With DFT-r2SCAN, we obtain for orthorhombic Ti6CrRh5 (Cmmm, #65) a position of the reflectivity dip of 420 nm and a dip reflectivity R_dip of 45 %. Calculations on monoclinic CoNiSn6 (C2/m, #12) with DFT-r2SCAN yield a position of the reflectivity dip of 450 nm and a dip reflectivity R_dip of 60 %. With DFT-r2SCAN, we obtain for tetragonal Hf5NbRh4 (P4/mmm, #123) a position of the reflectivity dip of 420 nm and a dip reflectivity R_dip of 38 %. With DFT-r2SCAN, we obtain for hexagonal Ti5Co (P63/mmc, #194) a position of the reflectivity dip of 420 nm and a dip reflectivity R_dip of 53 %.